{"compound": "Bi4Sb4S6Te3Se3", "space_group": "Pm", "method": "PET-OMat-S+D3(BJ) (machine-learned potential)", "formation energy from the elements [eV/atom]": -0.28}
{"compound": "Ni2LaP2", "space_group": "I4/mmm", "method": "SevenNet-l3i5 (machine-learned potential)", "formation energy from the elements [eV/atom]": -1.02}
{"compound": "Ge3Si3N8", "space_group": "R3", "method": "MACE-MPA-0+D3(BJ) (machine-learned potential)", "formation energy from the elements [eV/atom]": -0.64}
{"compound": "InGa3N2As2", "space_group": "Pm", "method": "SevenNet-l3i5 (machine-learned potential)", "formation energy from the elements [eV/atom]": -0.08}